Calculated properties

Calculations on Li6CSe (P-6m2) with PET-MAD-S 1.6 (machine-learned potential) yield an incompressibility of 35 GPa. With r2SCAN, we obtain for AlCo3 (Pm-3m) a magnetic moment per atom of 1.12 μ_B/atom. Calculations on 33R-SiC (under uniaxial strain of -1.5% in the [11-20] direction) with MEAM (force field) yield a total energy per atom referenced to zero strain of 2.645 meV per atom and a longitudinal stress in uniaxial tension (+) or compression (−) of -5.459 GPa. Calculations on ordered GaP0.5As0.5 (P-4m2) (shear strain of +0.75% between the [110] and [001] directions) with GW (G0W0@PBEsol) yield a calculated minimum vertical band gap of 1.486 eV. As measured, GaP0.5As0.5 (alloy, F-43m) has a smallest direct gap of 2.04 eV (polycrystal, 1e+17 carriers per cm³, 300 K, electroreflectance).